Simulation summary

1. WC (space group P-6m2, #187), point defect In(C): r2SCAN meta-GGA (remark: not checked against measurements) dissolution energy of In with bulk In and diamond as reference states 11.09 eV
2. the reaction Al(CH3CH(CH2)CH3)2(iPr-amd)* → Al(CH3CH(CH2)CH3)(iPr-amd)* + CH3CH(CH2)CH3* on Al/Cu-terminated θ-CuAl2(101), iPr-amd: N,N'-diisopropylacetamidinate: RPBE//rev-vdW-DF2 (remark: this method puts whole depositions too far uphill) ΔEr (each adsorbed species calculated separately) -0.98 eV
3. amorphous In-Ga-Zn oxide (In:Ga:Zn = 2:3:1), In atom (neighbours O at 2.09, 2.12, 2.15, 2.18, 2.32 and 2.36 Å; nearest metal In at 2.99 Å; 4.01 Å from the defect) at an O vacancy with one H 3.0 Å away (charge 0; as H on metal; the missing O was bonded to 2 In, 1 Ga and 1 Zn; the metals nearest to the vacant site are In at 1.9 Å, In at 2.0 Å, In at 2.6 Å, In at 2.9 Å and In at 3.4 Å): HSE06 on r2SCAN geometries (remark: not checked against measurements; a learned potential made the glass; the structure isn't a minimum in HSE06; this method's Ga and In couplings were 30 to 70% too small in two measured radicals; the isotropic part lacks core polarization; this form is never the stable one in HSE06) ¹¹⁵In hyperfine tensor average (Axx + Ayy + Azz)/3 63.7 MHz, principal value of A(¹¹⁵In) with the smallest magnitude 63.0 MHz, intermediate-magnitude principal value of the ¹¹⁵In hyperfine tensor 63.2 MHz, A_max(¹¹⁵In) (hyperfine principal value of largest magnitude) 64.8 MHz
4. gas-phase dissociation Ge(Me-amd)2⁺ → Ge(Me-amd)⁺ + Me-amd, Me-amd: N,N'-dimethylacetamidinato: ωB97M-V//ωB97X-D3(BJ) (remark: not checked against measurements) ΔE of dissociation at 0 K 2.30 eV